triclinic NaCuI₂Br₆ (P1̄, #2) by r²SCAN+rVV10 → theoretical electronic band gap 0.1 eV
NaLiCe2Br8 (P2/m) by DFT-HSE06 → theoretical electronic band gap 4.5 eV
tetragonal Fr₂NiCl₄ (I4/mmm, #139) by DFT-HSE06 → theoretical electronic band gap 4.1 eV
O3-KCrS₂ by DFT-HSE06 → theoretical electronic band gap 2.5 eV
monoclinic Mn₃NpO₆F₂ (C2/m, #12) by DFT-HSE06 → theoretical electronic band gap 1.7 eV
trigonal NiGaAtO₆ (P3̄1c, #163) by r²SCAN+U → theoretical electronic band gap 0.7 eV
Cs5SrBr6 (C2/m) by r²SCAN+rVV10 → theoretical electronic band gap 0.0 eV
monoclinic LiAcMgSe₃ (P2₁/m, #11) by DFT-r2SCAN → theoretical electronic band gap 2.1 eV
T′-Eu₂CuO₄ by DFT-HSE06 → theoretical electronic band gap 2.5 eV [experiment: band gap 1.7 eV]
trigonal Ni₃O(OH)₄ (P3̄m1, #164) by DFT-HSE06 → theoretical electronic band gap 4.7 eV
orthorhombic CsLiNpO₃ (Cmcm, #63) by r²SCAN+U → theoretical electronic band gap 1.9 eV
Ba4Ta2O9 (P63/m) by GW (G0W0 from r²SCAN) → theoretical electronic band gap 6.1 eV
monoclinic Ba₆Pd₂I₃Cl (C2/m, #12) by r²SCAN+rVV10 → theoretical electronic band gap 0.0 eV
RbAg2MnBr8 (P-1) by r²SCAN+U+rVV10 → theoretical electronic band gap 0.0 eV
Cs2Ag2SnTe4 (Fmm2) by DFT-HSE06 → theoretical electronic band gap 1.2 eV
monoclinic Sr₂CuTaO₆ (C2/m, #12) by DFT-HSE06 → theoretical electronic band gap 1.6 eV